1. Al₇InAs₇P (space group Cm): PBEsol directionally averaged hole effective mass (harmonic mean) 0.249 m0
2. InAlHgS₂Te₂ (space group C2): mBJ directionally averaged hole effective mass (harmonic mean) 0.469 m0
3. alpha-N (space group Pa-3), -2.4% uniaxial strain along [110]: HSE06+D3(BJ) (remark: doubtful) directionally averaged hole effective mass (harmonic mean) 7.639 m0
4. tin aluminum oxide SnAl₂O₄ (space group Cmcm): r2SCAN directionally averaged hole effective mass (harmonic mean) 0.635 m0
5. γ-TeO₂ (space group P2₁2₁2₁): r2SCAN directionally averaged hole effective mass (harmonic mean) 3.626 m0
6. Fr2NiH4 (space group I4/mmm), at 3 GPa: PBEsol (remark: doubtful) directionally averaged hole effective mass (harmonic mean) 5.283 m0
7. strontium scandium silver oxide Sr₂ScAgO₆ (space group Fm3̄m): r2SCAN (remark: doubtful) directionally averaged hole effective mass (harmonic mean) 1.270 m0
8. magnesium lead zinc telluride MgPb₂ZnTe₄ (space group P3m1): r2SCAN directionally averaged hole effective mass (harmonic mean) 0.476 m0